Computed values

Q: What does MACE-MPA-0 (machine-learned potential) give for Zr2Ti2Ag [Cmmm] (1 + 1 superlattice)?
A: The bulk elastic modulus is 99 GPa.

Q: What does DFT-r2SCAN give for ordered YSn0.5Ge0.5 [C2/m] ((4,4) superlattice)?
A: The D(E) averaged from about 0.4 eV below to about 0.4 eV above EF is 0.486 states/eV per atom.